formula, case, theory, Rh 3d5/2 core-level binding energy relative to E_F (calibrated against one experimental peak) [eV], Rh 3d5/2 core-level shift with respect to the substrate line [eV]
adsorbate-free Rh(111), "surface Rh atom (bonded to H and 9 Rh; level with the adsorbate-free surface's top heavy atom; one of 3 alike) beside adsorbed atomic H, θ = 1.01 nm⁻²", RPBE ΔSCF on r2SCAN+rVV10 geometries, 306.80, -0.42